Computed values

crystal & space group & case & method & average nearest-neighbor distance ⟨dNN⟩ [Å] & geometric slab thickness excluding atomic radii [Å] & closest atom–atom distance [Å] \\
\hline
NiPdSi2 & P21 & (100)-oriented surface, 4.5 Å film & DFT-PBE & 2.404 & 2.636 & 2.351 \\
layered hexagonal AlN & - & (0001)-oriented surface, 10.5 Å film & DFT-PBE & 1.913 & 8.451 & 1.912 \\